Computed values

At the r2SCAN level, an extra Ni atom in amorphous Si2N2O (charge +1, mean over cells' lowest sites) (remark: a learned potential made the glass; the guest binds to a flaw of the glass in some cells) shows a Bader charge of Ni of 0.65 e and a net spin moment of 1 μB.